According to HSE06 on r²SCAN geometries, an O atom (bonded to 1 In and 2 Ga; to 2 In and 2 Ga without the defect; 1.81 Å from the defect) at interstitial H (charge +1; as a hydroxyl; nearest metals Ga at 2.5 Å, Ga at 2.5 Å, In at 2.7 Å, In at 2.7 Å and In at 3.0 Å) in a-InGaZnO4 (cooling rate 3 K/ps) (remark: such values missed their lab check; a learned potential made the glass) has a NQCC C_Q for ¹⁷O of 3.76 MHz.